Crystal	Symmetry	Case	Theory	Remark	Result
rhombohedral CdSnSbBi	R3m, rhombohedral	(11-20) face, 9.4 Å slab	DFT (PBEsol)	-	average nearest-neighbor distance 2.802 Å; separation of the film's two opposite outermost atomic planes 8.007 Å; shortest nearest-neighbor distance 2.738 Å
hexagonal CrSr3N3	P63/m, hexagonal	(0001) face, 10.4 Å slab	DFT (r2SCAN)	-	average nearest-neighbor distance 2.111 Å; separation of the film's two opposite outermost atomic planes 7.796 Å; shortest nearest-neighbor distance 1.728 Å
titanium dioxide-B	-	(001) face, 6.3 Å slab	DFT (PBEsol)	-	average nearest-neighbor distance 1.857 Å; separation of the film's two opposite outermost atomic planes 4.615 Å; shortest nearest-neighbor distance 1.794 Å
FeAsCl	Pmn21	(010) surface, 5.7 Å film	DFT (PBEsol)	doubtful	average nearest-neighbor distance 2.178 Å; separation of the film's two opposite outermost atomic planes 4.759 Å; shortest nearest-neighbor distance 2.170 Å
rhombohedral magnesium zirconate	R-3, rhombohedral	-	DFT (PBE)	doubtful	average nearest-neighbor distance 2.051 Å; c-axis lattice parameter 14.26 Å
orthorhombic TaTiC	Imma, orthorhombic	(110) face, 6.5 Å slab	DFT (PBEsol)	-	average nearest-neighbor distance 2.092 Å; separation of the film's two opposite outermost atomic planes 4.571 Å; shortest nearest-neighbor distance 2.060 Å
ZrN	P63/mmc	(10-10) surface, 5.5 Å film	DFT (LDA)	-	average nearest-neighbor distance 2.169 Å; separation of the film's two opposite outermost atomic planes 4.022 Å; shortest nearest-neighbor distance 2.150 Å
BSb	F-43m	(110) surface, 5.6 Å film	DFT (PBE)	-	average nearest-neighbor distance 2.258 Å; separation of the film's two opposite outermost atomic planes 4.173 Å; shortest nearest-neighbor distance 2.241 Å
cubic PtTiSi	F-43m, cubic	(110) face, 10.4 Å slab	DFT (PBE)	-	average nearest-neighbor distance 2.495 Å; separation of the film's two opposite outermost atomic planes 8.396 Å; shortest nearest-neighbor distance 2.424 Å
tetragonal yttrium oxyfluoride	-	(100) face, 5.7 Å slab	DFT (r2SCAN)	-	average nearest-neighbor distance 2.238 Å; separation of the film's two opposite outermost atomic planes 3.885 Å; shortest nearest-neighbor distance 2.147 Å
chalcopyrite AgAlSe2	I-42d	(110) surface, 4.2 Å film	DFT (PBEsol)	-	average nearest-neighbor distance 2.398 Å; separation of the film's two opposite outermost atomic planes 3.267 Å; shortest nearest-neighbor distance 2.358 Å
tetragonal tungsten disilicide	I4/mmm, tetragonal	(001) face, 3.9 Å slab	DFT (PBEsol)	-	average nearest-neighbor distance 2.516 Å; separation of the film's two opposite outermost atomic planes 2.483 Å; shortest nearest-neighbor distance 2.483 Å
rhombohedral MnCdTe2	R3m, rhombohedral	(11-20) face, 9.2 Å slab	DFT (PBE)	not the ground state	average nearest-neighbor distance 2.731 Å; separation of the film's two opposite outermost atomic planes 7.501 Å; shortest nearest-neighbor distance 2.682 Å
Mn2Co	Fmmm	(001) surface, 6.0 Å film	DFT (PBEsol)	-	average nearest-neighbor distance 2.390 Å; separation of the film's two opposite outermost atomic planes 3.963 Å; shortest nearest-neighbor distance 2.390 Å
LiPt	-	(11-20) film, about 8 Å thick, with Au for the outermost Li	DFT (PBE)	-	average nearest-neighbor distance 2.572 Å; vertical distance between the top and bottom atoms 7.386 Å; minimum distance d_min from a substitution site to any atom in the rest of the slab 2.640 Å
trigonal Al3P2As	P3m1, trigonal	(11-20) face, 5.9 Å slab	DFT (PBE)	-	average nearest-neighbor distance 2.376 Å; separation of the film's two opposite outermost atomic planes 4.551 Å; shortest nearest-neighbor distance 2.336 Å